Simulation summary

ωB97M-V//PBE0-D3(BJ) in PySCF predicts that the gas-phase reaction Al(MeCp)(CH3)2 → Al(MeCp)(CH3) + CH3 (remark: not checked against measurements) has a reaction enthalpy at 298 K of 334.1 kJ/mol.

r2SCAN+rVV10//rev-vdW-DF2 gives CH3CHCH* dissociation to CH3CCH* + H* at the (111) surface of copper (remark: not checked against measurements) a reaction energy (each species adsorbed separately) of -0.09 eV.

PBE0-D3(BJ)//ωB97X-D3(BJ) gives the gas-phase dissociative ionization e⁻ + TiEt → Ti⁺ + C2H5 + 2 e⁻ (remark: not checked against measurements) a thermochemical threshold energy at 0 K of 8.62 eV.

ωB97M-V/C-PCM//B3LYP-D4 predicts that the cleavage of the Si–F bond in the Si(SiH3)3–F cluster model of halogen-etched silicon by OH⁻ in aqueous solution (1 further explicit water, etchant at 1 mol/L, associative path) (remark: this method missed its lab check; the change with temperature is unreliable; rough, as its top isn't a saddle; with so few waters the separated reactants lie too high, so the etchant seems too reactive) has a log10 of the Eyring rate per bond in s⁻¹ (80 °C, 1 mol/L of etchant) of 7.1.

transition-state theory on PBE0-D3(BJ) gives the gas-phase reaction Si3H8 + H2O → SiH2(SiH3)(OH) + SiH4 (remark: not checked against measurements; the barrier from the reactants' complex may be much higher) a log10 of the rate per molecule in s⁻¹ under 100 Pa of the co-reactant (200 °C) of -14.2, a log10 of the rate per molecule in s⁻¹ under 100 Pa of the co-reactant (300 °C) of -11.2 and a log10 of the rate per molecule in s⁻¹ under 100 Pa of the co-reactant (400 °C) of -9.1.

ωB97M-V//ωB97X-D3(BJ) gives the IrO⁻ + O dissociation channel of isolated IrO2⁻ (remark: not checked against measurements) a dissociation energy at 0 K of 6.84 eV.

rev-vdW-DF2 gives CoCp(CO) adsorbed on Co(0001) a shortest bond from adsorbate Co to surface Co of 2.31 Å, a shortest bond from adsorbate C to surface Co of 2.04 Å, a shortest bond from adsorbate O to surface Co of 2.08 Å, a longest Co-C bond length within the adsorbate of 2.12 Å, a C-C bond length within the adsorbate of 1.43 Å and a C-O bond length within the adsorbate of 1.25 Å.

PBEsol ΔSCF on r2SCAN+rVV10 geometries gives an N atom (in C9H17N2Zr; bonded to 2 C and Zr) of reacted ZrCp(NMe2)3 (split into C9H17N2Zr (on Mo and O) and C2H6N (on Mo)) on 0.5 ML O(3-fold hollow)/Mo(110)-(2×1) (surface coverage 0.89 nm⁻²) (remark: its lab check passed, but had no case like this; other products may be lower) a core-level N 1s binding energy (from the Fermi level, calibrated to one measured line) of 398.07 eV.

ωB97M-V//ωB97X-D3(BJ) predicts that the gas-phase protolysis Si(CH3)3(N(CH3)2) + HCOOH → Si(CH3)2(N(CH3)2)(OCHO) + CH4 (remark: this method missed its lab check on activation energies) has an activation enthalpy at 298 K (from separated reactants, singlet path) of 147.8 kJ/mol.

DD-RSH-CAM gives Er on the Mg site (Er_Mg) in magnesium oxide (space group Fm-3m, No. 225) a distance from the Er atom to its nearest neighbour, O (charge +1) of 2.19 Å, a displacement of the Er atom from the lattice site (charge +1) of 0.00 Å, a distance from the Er atom to its nearest neighbour, O (charge 0) of 2.22 Å and a displacement of the Er atom from the lattice site (charge 0) of 0.09 Å.

LAK on r2SCAN geometries predicts that an O atom (bonded to 1 In, 1 Ga and 1 Zn; 2.72 Å from the defect) at an O vacancy holding one H (charge -1; as H on metal; the missing O was bonded to 2 Ga and 1 Zn; nearest metals Zn at 1.6 Å, Ga at 1.8 Å, Ga at 1.9 Å, Zn at 3.2 Å and In at 3.3 Å) in amorphous form of InGaZnO4 (remark: such values missed their lab check; a learned potential made the glass; it may ionize in a larger cell; metals trap two of the electrons, and in HSE06 such forms are almost never as stable as charge +1) has a quadrupole coupling C_Q of ¹⁷O of 3.82 MHz.

optB88-vdW on rev-vdW-DF2 geometries gives an ordered monolayer of the amine C6H7N (R-NH2 → RNH2*, R = phenyl) on bare m-WO3(001) surface (molecular coverage 1.84 nm⁻², 1 per periodic cell) (remark: not checked against measurements) a reaction energy per molecule (from the uncoated surface and the gas, negative if favourable) of -1.71 eV.

PBEsol gives GaN (space group P63mc) (wurtzite structure, in compression along [2-1-10], other stresses relaxed) (remark: past the first instability in r2SCAN) a true compressive stress (at 16% compressive strain) of 64.3 GPa, a true compressive stress (at 18% compressive strain) of 77.7 GPa, a true compressive stress (at 20% compressive strain) of 92.3 GPa, a true compressive stress (at 22% compressive strain) of 108.1 GPa, a true compressive stress (at 24% compressive strain) of 126.1 GPa and a true compressive stress (at 26% compressive strain) of 139.3 GPa.

scalar-relativistic ωB97M-V gives an isolated neutral Ti–Rh atom pair (b = 0 trajectory on the lowest electronic state found, as a function of relative translational energy) (remark: not checked against measurements) a distance of closest approach (at 1 eV) of 1.553 Å, a distance of closest approach (at 3 eV) of 1.502 Å, a distance of closest approach (at 10 eV) of 1.386 Å, a distance of closest approach (at 30 eV) of 1.223 Å, a distance of closest approach (at 100 eV) of 1.004 Å and a distance of closest approach (at 300 eV) of 0.799 Å.

r2SCAN+rVV10 on rev-vdW-DF2 geometries gives an ordered monolayer of the thiol C8H18S (R-SH → RS* + ½ H2, R = octyl) on (110) face of bare tantalum (remark: not checked against measurements; a small difference, which magnifies errors) a reaction energy per added molecule (on going from 3.72 to 4.35 per nm², negative if favourable) of -3.3 eV and a reaction energy per added molecule (on going from 4.35 to 5.21 per nm², negative if favourable) of -2.6 eV.

optB88-vdW//rev-vdW-DF2 gives Al(CH3CH(CH2)CH3)2* + NiCl2* → Al(CH3CH(CH2)CH3)2Cl* + NiCl* on the Al/Ni-terminated NiAl(110) surface (remark: this method puts whole depositions too far uphill) a reaction energy (each species adsorbed separately) of -0.10 eV.